DFT results

monoclinic ScOF (scandium oxyfluoride) in No. 14 by r²SCAN shifted to the HSE06 gap -> threshold energy for direct absorption of 1 per micrometer 6.58 eV, calculated absorption edge offset above Eg 0.04 eV, threshold energy for direct absorption of 10 per micrometer 6.67 eV, direct absorption coefficient at 589 nm 0.00 per μm, photovoltaic efficiency limit of a 0.5 μm film from direct optical transitions 0.0 %
triclinic CrMgO7P2 in No. 2 by r²SCAN+U shifted to the HSE06 gap -> threshold energy for direct absorption of 1 per micrometer 5.08 eV, calculated absorption edge offset above Eg 0.68 eV, threshold energy for direct absorption of 10 per micrometer 6.73 eV, direct absorption coefficient at 589 nm 0.00 per μm, photovoltaic efficiency limit of a 0.5 μm film from direct optical transitions 0.0 %
kanonaite (AlMnO5Si) by r²SCAN+U shifted to the HSE06 gap -> threshold energy for direct absorption of 1 per micrometer 4.07 eV, calculated absorption edge offset above Eg 0.19 eV, threshold energy for direct absorption of 10 per micrometer 4.11 eV, direct absorption coefficient at 589 nm 0.00 per μm, photovoltaic efficiency limit of a 0.5 μm film from direct optical transitions 0.0 %
monoclinic Co2Cs3F9 in No. 15 by r²SCAN+U shifted to the HSE06 gap -> threshold energy for direct absorption of 1 per micrometer 4.18 eV, calculated absorption edge offset above Eg 0.22 eV, threshold energy for direct absorption of 10 per micrometer 5.03 eV, direct absorption coefficient at 589 nm 0.00 per μm, photovoltaic efficiency limit of a 0.5 μm film from direct optical transitions 0.0 %
orthorhombic ordered Rb0.25K0.5Na0.25H in No. 63 by r²SCAN shifted to the HSE06 gap -> threshold energy for direct absorption of 1 per micrometer 4.36 eV, calculated absorption edge offset above Eg 0.06 eV, threshold energy for direct absorption of 10 per micrometer 4.80 eV, direct absorption coefficient at 589 nm 0.00 per μm, photovoltaic efficiency limit of a 0.5 μm film from direct optical transitions 0.0 %
orthorhombic HfO5Y2 in No. 63 by r²SCAN shifted to the HSE06 gap -> threshold energy for direct absorption of 1 per micrometer 6.17 eV, calculated absorption edge offset above Eg 0.38 eV, threshold energy for direct absorption of 10 per micrometer 7.15 eV, direct absorption coefficient at 589 nm 0.00 per μm, photovoltaic efficiency limit of a 0.5 μm film from direct optical transitions 0.0 %
rhombohedral Br8KRb4Tl3 in No. 166 by r²SCAN+rVV10 shifted to the HSE06 gap -> threshold energy for direct absorption of 1 per micrometer 4.49 eV, calculated absorption edge offset above Eg 0.12 eV, threshold energy for direct absorption of 10 per micrometer 5.21 eV, direct absorption coefficient at 589 nm 0.00 per μm, photovoltaic efficiency limit of a 0.5 μm film from direct optical transitions 0.0 %
monoclinic Br7CsPb3 in No. 12 by r²SCAN+rVV10 shifted to the HSE06 gap -> threshold energy for direct absorption of 1 per micrometer 3.42 eV, calculated absorption edge offset above Eg 0.11 eV, threshold energy for direct absorption of 10 per micrometer 3.73 eV, direct absorption coefficient at 589 nm 0.00 per μm, photovoltaic efficiency limit of a 0.5 μm film from direct optical transitions 1.6 %
C13H13NO3S in P21 by r²SCAN+rVV10 shifted to the HSE06 gap -> threshold energy for direct absorption of 1 per micrometer 4.62 eV, calculated absorption edge offset above Eg 0.02 eV, threshold energy for direct absorption of 10 per micrometer 4.74 eV, direct absorption coefficient at 589 nm 0.00 per μm, photovoltaic efficiency limit of a 0.5 μm film from direct optical transitions 0.0 %
rhombohedral AcB4Fe3O12 in No. 155 by r²SCAN+U shifted to the HSE06 gap -> threshold energy for direct absorption of 1 per micrometer 3.75 eV, calculated absorption edge offset above Eg 0.11 eV, threshold energy for direct absorption of 10 per micrometer 4.16 eV, direct absorption coefficient at 589 nm 0.00 per μm, photovoltaic efficiency limit of a 0.5 μm film from direct optical transitions 0.4 %
monoclinic CaNiSiO4·H2O in No. 9 by r²SCAN+U shifted to the HSE06 gap -> threshold energy for direct absorption of 1 per micrometer 4.74 eV, calculated absorption edge offset above Eg 0.13 eV, threshold energy for direct absorption of 10 per micrometer 5.22 eV, direct absorption coefficient at 589 nm 0.00 per μm, photovoltaic efficiency limit of a 0.5 μm film from direct optical transitions 0.0 %
monoclinic MnO7P2 in No. 14 by r²SCAN+U shifted to the HSE06 gap -> threshold energy for direct absorption of 1 per micrometer 3.14 eV, calculated absorption edge offset above Eg 0.21 eV, threshold energy for direct absorption of 10 per micrometer 3.41 eV, direct absorption coefficient at 589 nm 0.00 per μm, photovoltaic efficiency limit of a 0.5 μm film from direct optical transitions 3.3 %